DFT results

Formula	Symmetry	System	Theory	Result
Cr6SnPb	Pm-3	-	r2SCAN	electronic DOS in a window of about ±0.2 eV centered on the Fermi energy 0.990 states/eV per atom
Au7Ni2	P-31m	-1% uniaxial strain along [1-100]	r2SCAN+rVV10+SOC	electronic DOS in a window of about ±0.2 eV centered on the Fermi energy 0.601 states/eV per atom
monoclinic Cu2Si2PBi3	C2, monoclinic	-	PBEsol	electronic DOS in a window of about ±0.2 eV centered on the Fermi energy 0.156 states/eV per atom
orthorhombic LaPtGaSi	Cmcm, orthorhombic	-	HSE06	electronic DOS in a window of about ±0.2 eV centered on the Fermi energy 0.338 states/eV per atom
tetragonal Au4Sn2BiSb	I-4m2, tetragonal	-	r2SCAN	electronic DOS in a window of about ±0.2 eV centered on the Fermi energy 0.401 states/eV per atom
monoclinic In2CdTe2	P2_1/m, monoclinic	-	SCAN+rVV10	electronic DOS in a window of about ±0.2 eV centered on the Fermi energy 0.296 states/eV per atom
orthorhombic BaZnInGa2	Imm2, orthorhombic	-	r2SCAN+SOC	electronic DOS in a window of about ±0.2 eV centered on the Fermi energy 0.347 states/eV per atom
tetragonal VS2	P4_2/mnm, tetragonal	shear strain of +1.12% between the [001] and [110] directions	OFR2	electronic DOS in a window of about ±0.2 eV centered on the Fermi energy 0.844 states/eV per atom; strain energy per atom 0.467 meV per atom; shear stress 0.807 GPa